trigonal In3P2As (P-3m1) was studied in GGA-PBEsol (remark: doubtful), where its electronic DOS in a window of about ±0.4 eV centered on the Fermi energy equals 0.442 states/eV per atom.
chalcopyrite ZnSiAs2 was studied in GGA-PBEsol, where its theoretical electronic band gap equals 1.03 eV. Experiment gives ZnSiAs2 (I-42d) a band gap of 1.74 eV (chalcopyrite, 300 K).
Within GGA-PBE, Ge substituting for Ni in LiNiO2 (I41/amd) (25% Ge) is found to have an electronic DOS in a window of about ±0.4 eV centered on the Fermi energy of 0.270 states/eV per atom, a spin polarisation near the Fermi level of 8.10 %, a total magnetization of the cell of 1.95 μB and a maximum local spin moment of 1.405 μB.
the CsCl-type CoAl(110) surface (t_film = 8.0 Å) was studied in GGA-PBEsol, where its electronic DOS in a window of about ±0.2 eV centered on the Fermi energy equals 0.716 states/eV per atom.
the L12 TaCo3(111) surface (Pm-3m) (t_film = 10.4 Å) was studied in GGA-PBEsol, where its electronic DOS in a window of about ±0.2 eV centered on the Fermi energy equals 1.386 states/eV per atom.
Within GGA-PBEsol, a neutral Zn vacancy defect (VZn) (site 3 of 3) in rhombohedral Zn3TeO6 (R3) (40-atom simulation cell, with respect to the elemental phases) is found to have a formation energy E_f of 5.39 eV.
tetragonal FeCo2Ni (P4/mmm) was studied in r²SCAN (remark: doubtful: it includes the strain energy of another functional's geometry), where its E_form equals -0.06 eV per atom.
Within vdW-DF-cx, a sheet of WMoS3Se (Cm) (1 layer) (remark: doubtful) is found to have an electron affinity χ of 4.11 eV.
Within rev-vdW-DF2, a neutral Mo vacancy defect (VMo) in trigonal WMoSeTe3 (P3m1) (supercell of 24 atoms) is found to have an average nearest-neighbor outward relaxation at the defect site of -0.051 Å and a largest atomic shift in the host crystal of 0.128 Å.
Within PET-OMat-S (machine-learned potential), the (11-20) surface of ScAlN2 (R-3m) (6.1 Å film) is found to have a γ_surf of 2.29 J/m^2.
Within GGA-PBEsol, the (11-20) surface of Li2NbBiO6 (R-3) (10.4 Å film) is found to have an ionization potential of 7.17 eV.
the orthorhombic CrGeTe2(100) surface (Pnnm) (t_film = 10.2 Å) was studied in GGA-PBE, where its γ_surf equals 0.30 J/m^2.
Within DFT-LDA, monoclinic Al4B4N7As (Pm) is found to have an electronic DOS in a window of about ±0.4 eV centered on the Fermi energy of 0.056 states/eV per atom.
A 2D form of CrCl3 was studied in GGA-PBE, where its maximum local spin moment equals 2.724 μB.
Within MACE-MPA-0 (machine-learned potential), the orthorhombic WMo2(100) surface (Fmmm) (t_film = 7.8 Å) is found to have a γ_surf of 3.48 J/m^2.
monoclinic MoWS4 (C2/m) was studied in PBE+D3(BJ), where its cell parameter a equals 24.80 Å, its b-axis lattice constant equals 3.152 Å, its c-axis length equals 5.459 Å, its crystal density equals 6.510 g/cm3, its average nearest-neighbor distance ⟨dNN⟩ equals 2.401 Å and its conventional-cell β equals 102.7 deg.
Within r²SCAN+rVV10, a neutral Be vacancy in BeO (P42/mnm) (32-atom cell, O-rich) (remark: doubtful: it includes the strain energy of another functional's geometry) is found to have a formation energy E_f of 3.34 eV.
monoclinic Ru2Cl3Br3 (Pm) was studied in PBE+D3(BJ), where its cell parameter a equals 6.296 Å, its b-axis lattice constant equals 5.731 Å and its c-axis length equals 10.86 Å.
Within rev-vdW-DF2, the hexagonal InScS3(10-10) surface (P6_3/mmc) (t_film = 14.4 Å) is found to have an electron affinity χ of 4.95 eV.
Within GGA-PBE, a 2D form of Sn3Se2S2O2 is found to have an ionization potential of 6.26 eV.
Within GGA-PBE, a (100)-oriented slab of MgZn (film thickness ca. 8 Å, Miller–Bravais indices {11-20} in the hexagonal parent, In substitution at the outermost Mg positions) is found to have a WF of 3.98 eV.
the orthorhombic HfZrO4(010) surface (Pmmn) (t_film = 8.9 Å) was studied in GGA-PBEsol, where its average nearest-neighbor distance ⟨dNN⟩ equals 2.049 Å, its slab thickness d between the centres of the outermost atoms equals 7.291 Å and its closest atom–atom distance equals 1.998 Å.
A 2D form of rhombohedral MnBiSbTe4 (R3m) (number of layers: 1) was studied in DFT-LDA, where its ionization potential equals 4.66 eV.
A 2D form of BiSbSe3 was studied in GGA-PBE, where its ionization potential equals 5.74 eV.